DFT results

Task: estimate the r²SCAN result for KFe10GaGe2As2 (space group Pm).
Answer: ρ_calc 6.56 g/cm^3, energy relative to competing phases 132 meV atom⁻¹, cohesive energy of the solid 4.05 eV atom⁻¹ and density of states at the Fermi level 0.52 per eV per atom